First-principles data

Q: What does PBEsol on HSE06 geometries give for V_{Ga}-B_{Ga} in ZB GaAs (charge 0, spin 3/2, about Cs symmetry, nucleus: As with 3 Ga at 2.45 to 2.46 Å, 4.33 Å from the atom with the most spin) (remark: the ground state is unsure; not a gapped ground state in this method)?
A: The N↑ − N↓ in the atom's Voronoi cell is 0.450 electrons.

Task: estimate the r2SCAN on HSE06 geometries result for F_{O}-C_{O} in ferroelectric orthorhombic HfO₂ (charge +2, spin 1/2, on the O site with 3 Hf at a mean 2.10 Å and the O site with 3 Hf at a mean 2.10 Å, about C1 symmetry, nucleus: F with 3 Hf at 2.15 to 2.43 Å, part of the defect, 2.76 Å from the atom with the most spin) (remark: the electron may be partly the host's own).
Answer: N↑ − N↓ in the atom's Voronoi cell 0.018 electrons

Task: estimate the hybrid DFT (HSE06) result for Ti_{Si}-Ga_{Si} in 4H-SiC (4H polytype, charge 0, spin 1/2, on the hexagonal site of Si and the quasi-cubic site of Si, about Cs symmetry, nucleus: Ti with 4 C at 1.97 to 2.01 Å, part of the defect, 3.7 Å from the atom with the most spin) (remark: probably depends on the cell's size).
Answer: N↑ − N↓ in the atom's Voronoi cell -0.001 electrons and atomic d spin population ρd (PAW sphere) -0.001 electrons

Q: What does PBEsol on HSE06 geometries give for P_{N}-Mn_{Ga} in wurtzite GaN (space group P6₃mc, No. 186) (charge +2, spin 1, about C3v symmetry, nucleus: Mn with 3 N at 1.80 Å and 1 P at 2.16 Å, part of the defect and with the most spin)?
A: The N↑ − N↓ in the atom's Voronoi cell is 1.782 electrons.